First-principles data

r2SCAN on HSE06 geometries run on HfO2 [Pca21], Sc_Hf-Si_Hf pair, charge -2, spin 1/2, about C1 symmetry, nucleus: Hf with 7 O at 2.09 to 2.23 Å, 3.32 Å from the atom with the most spin (remark: the electron may be partly the host's own) finished: N↑ − N↓ in the atom's Voronoi cell = 0.005 electrons
r2SCAN on HSE06 geometries run on tetragonal rutile SnO2, In_Sn, charge +1, spin 1, about C2v symmetry, nucleus: Sn with 6 O at 2.00 to 2.17 Å, 2.17 Å from the atom with the most spin, mean of 2 alike finished: N↑ − N↓ in the atom's Voronoi cell = -0.007 electrons